Simulation summary

r2SCAN+rVV10//rev-vdW-DF2 predicts that the reaction CC(O)O* → CO2* + C* on Ir(100) (remark: the same calculation in rev-vdW-DF2 missed its lab check) has a transition-state energy relative to the adsorbed reactant of 0.63 eV.
RPBE//rev-vdW-DF2 gives the reaction Al(N(CH3)2)2(dmap)* → Al(N(CH3)2)(dmap)* + N(CH3)2* on Al-terminated NiAl(100) (dmap: 1-dimethylamino-2-propoxide) a transition-state energy relative to the adsorbed reactant of 0.69 eV and a saddle-point energy with respect to the gaseous reactant of -0.51 eV.
RPBE//rev-vdW-DF2 predicts that dissociation of adsorbed SiHCl3 into SiHCl2* and Cl* on Si-terminated MoSi2(112) (tetragonal phase) bearing 2.4 (CH3)3CN per nm² (1.65 nm² cell) (remark: the barrier may be too low, as DFT didn't follow the whole path; the reactant is unbound in this method, so this means little) has a transition-state energy relative to the adsorbed reactant of 2.48 eV.
optB88-vdW//rev-vdW-DF2 predicts that the bond scission of adsorbed Al(C2H5)Cl2 that gives AlCl2* and C2H5* on the Al-terminated (10-11) surface of Ni2Al3 (remark: the same calculation in rev-vdW-DF2 missed its lab check) has a transition-state energy relative to the adsorbed reactant of 0.91 eV and a saddle-point energy with respect to the gaseous reactant of -1.60 eV.
r2SCAN+rVV10//rev-vdW-DF2 predicts that the bond scission of adsorbed CH3CHCH that gives CH3CCH* and H* on rhodium (100) (remark: the same calculation in rev-vdW-DF2 missed its lab check) has a transition-state energy relative to the adsorbed reactant of 0.06 eV.
rev-vdW-DF2 predicts that the decomposition of surface-bound SiH4 to surface-bound SiH3 and H on Mo(321) with 7.2 coadsorbed Cl atoms per nm² (1.11 nm² cell) (remark: this method missed its lab check on clean surfaces' barriers; an adsorbed state may be short-lived; it may split as it lands) has a transition-state energy relative to the adsorbed reactant of 0.01 eV.
r2SCAN+rVV10//rev-vdW-DF2 gives the reaction Al(CH3CH(CH2)CH3)2(EtCp)* → Al(CH3CH(CH2)CH3)(EtCp)* + CH3CH(CH2)CH3* on Al-terminated RuAl(100) (remark: the same calculation in rev-vdW-DF2 missed its lab check; an adsorbate's ring lies on the surface, and has nearly left its metal) a transition-state energy relative to the adsorbed reactant of 0.41 eV.
optB88-vdW//rev-vdW-DF2 predicts that the reaction HCHO* → HCO* + H* on Ru(0001) precovered with 2.9 tmm per nm² (1.02 nm² cell, tmm: trimethylenemethane) (remark: the same calculation in rev-vdW-DF2 missed its lab check on clean surfaces' barriers) has a transition-state energy relative to the adsorbed reactant of 0.21 eV and a ΔEa,app (covered − clean), with gas-phase reference states of 0.40 eV.
optB88-vdW//rev-vdW-DF2 gives *SiH2I2 → *SiH2I + *I on the Co/Si-terminated CoSi2(110) facet (remark: the same calculation in rev-vdW-DF2 missed its lab check; it probably has a faster way to split) a transition-state energy relative to the adsorbed reactant of 0.29 eV and a saddle-point energy with respect to the gaseous reactant of -0.73 eV.
RPBE//rev-vdW-DF2 gives the reaction Al(CH3)2Cl* → Al(CH3)2* + Cl* on Al/Sc-terminated Al3Sc(111) precovered with 2.5 Me-amd per nm² (2.03 nm² cell, Me-amd: N,N'-dimethylacetamidinate) (remark: the reactant is unbound in this method, so this means little) a transition-state energy relative to the adsorbed reactant of 0.54 eV.
r2SCAN+rVV10//rev-vdW-DF2 gives the reaction ZrCpCl2* → ZrCl2* + (Cp)* on Al-terminated D023-ZrAl3(110) (remark: the same calculation in rev-vdW-DF2 missed its lab check; only an estimate, as no saddle converged) a transition-state energy relative to the adsorbed reactant of 1.83 eV.
RPBE//rev-vdW-DF2 predicts that the reaction AlH2(hfac)* → AlH(hfac)* + H* on Al/Cu-terminated θ-CuAl2(101) (hfac: hexafluoroacetylacetonate) (remark: the barrier may be too low, as DFT didn't follow the whole path) has a transition-state energy relative to the adsorbed reactant of 0.40 eV and a saddle-point energy with respect to the gaseous reactant of 0.11 eV.
optB88-vdW//rev-vdW-DF2 predicts that the fragmentation of cyclo[CH(SiCl2)CHCHCHCH] into Cp and SiCl2 (all species adsorbed) on the (210) plane of HfSi (Si termination, axes ordered b < c < a) (remark: the same calculation in rev-vdW-DF2 missed its lab check) has a transition-state energy relative to the adsorbed reactant of 0.47 eV.
r2SCAN+rVV10//rev-vdW-DF2 predicts that the reaction Ti(CH3)Cl3* → Ti(CH2)Cl3* + H* on Si/Ti-terminated C54-TiSi2(131) (axes a < b < c) (remark: the same calculation in rev-vdW-DF2 missed its lab check; a lower path, on which other bonds change too, may exist; it probably has a faster way to split) has a transition-state energy relative to the adsorbed reactant of 1.39 eV and a saddle-point energy with respect to the gaseous reactant of -1.85 eV.
RPBE//rev-vdW-DF2 predicts that dissociation of adsorbed CN into adsorbed C and N atoms on the Ni/Si-terminated NiSi(111) surface has a transition-state energy relative to the adsorbed reactant of 1.51 eV.